harmonic transition-state theory on RPBE//rev-vdW-DF2 gives TiBr3_ads → TiBr2_ads + Br_ads on silicon-terminated TiSi2(111) with the C54 structure a log10(kf/s⁻¹) at 200 °C of 13.0, a log10(kf/s⁻¹) at 300 °C of 13.0, a log10(kf/s⁻¹) at 400 °C of 12.9 and a log10(k_rev/s⁻¹) at 300 °C, per site at unit coverages of 10.8.
DFT-r2SCAN predicts that wurtzite AlN doped with 37.5% Sc on the cation sites (stress-free, one quasi-random Al30Sc18N48 cell, single domain) has a piezoelectric strain constant d33 of 24.8 pm/V, a piezoelectric strain constant d31 of -9.0 pm/V, a piezoelectric strain constant d15 of -2.3 pm/V and a clamped-film piezoelectric coefficient d33,f along c of 12.53 pm/V.
LAK on r2SCAN geometries gives an In atom (neighbours O at 2.07, 2.10, 2.11, 2.21 and 2.41 Å; nearest metal Zn at 3.01 Å; 2.28 Å from the defect) at an O vacancy (charge +1; the missing O was bonded to 4 In; nearest metals In at 1.9 Å, In at 2.2 Å, In at 2.3 Å, In at 2.4 Å and Ga at 3.4 Å) in a-InGaZnO (In:Ga:Zn = 3:1:2) (remark: a learned potential made the glass; it may ionize in a larger cell) a l = 0 component of the spin population in the atom's PAW augmentation sphere of 0.002 electrons, a p spin population ρp inside the atom's PAW sphere of 0.000 electrons and a d spin density integrated over the atom's PAW sphere of 0.004 electrons.
r2SCAN+rVV10 predicts that the ligand transfer F* + SiHCl(CH3)2 → H* + SiFCl(CH3)2, which hands H to the added Al atom (originally bonded to 5 F) on defective α-AlF3(01-12) surface with one AlF3 added as an ad-unit (1.92 nm² cell) has a H-Al separation at the saddle point (bond formed in the reaction) of 1.66 Å, a Si-F separation at the saddle point (bond formed in the reaction) of 1.82 Å, a Si-H separation at the saddle point (bond broken in the reaction) of 1.77 Å, a F-Al separation at the saddle point (bond broken in the reaction) of 1.85 Å and a lower bound on the imaginary frequency of the transition state of 59 cm^-1.
ωB97M-V/C-PCM//B3LYP-D4 with no outer waters gives the displacement of 3 H2O from aqueous [Zn(C2O4)(H2O)4] by C2O4²⁻ to form [Zn(C2O4)2(H2O)]²⁻ (ligand, in any protonation state: oxalate) (remark: the same calculation in ωB97M-V/SMD missed its lab check) a binding constant expressed as log10 K at 25 °C of 16.6.
CCSD(T)//ωB97X-D3(BJ) gives gaseous TiMeF2 (name: difluoro(methyl)titanium) (remark: not checked against measurements; a ground state's spin is unsure) an EA (adiabatic) of 0.80 eV and a VDE of the anion of 1.14 eV.
DFT-r2SCAN gives a self-supporting film (orientation (110), thickness 1.82 nm) of NiAl (nickel monoaluminide) (Pm-3m) (9 atomic layers, with 8.6 N atoms/nm² adsorbed in an ordered layer on the top face, 300 K, current along [1-10]) (remark: not checked against measurements; the adsorbed layer is unstable against desorbing as molecules) a ballistic Landauer conductance per unit width at μ − EF = -0.2 eV of 13.6 G₀/nm, a ballistic Landauer conductance per unit width at μ − EF = -0.1 eV of 13.2 G₀/nm, a ballistic Landauer conductance per unit width at μ − EF = +0.1 eV of 13.4 G₀/nm and a ballistic Landauer conductance per unit width at μ − EF = +0.2 eV of 13.6 G₀/nm.
ωB97M-V//ωB97X-D3(BJ) predicts that the gas-phase dissociative electron attachment e⁻ + GeCl3(OMe) → GeCl3⁻ + OCH3 (remark: not checked against measurements) has a thermochemical reaction threshold ΔE(0 K) of -0.30 eV.